Computed values

Task: estimate the r²SCAN ΔSCF on r²SCAN+rVV10 geometries result for a surface F atom (bonded to Si of the adsorbate; 1.9 Å below the adsorbate-free surface's top heavy atom) beside reacted Si2Cl6 (split into Cl5FSi2 (with F from the slab, on Hf) and Cl (on Hf)) on F/a-HfO₂ at 6.7 F atoms nm⁻² (adsorption density 0.84 nm⁻²) (remark: its lab check passed, but had no case like this; one small patch, and a learned potential made the glass; the surface is metastable, as it has a lower form; other products may be lower).
Answer: F 1s binding energy (referenced to the vacuum level of the adsorbate-free surface, calibrated to one measured line) 692.99 eV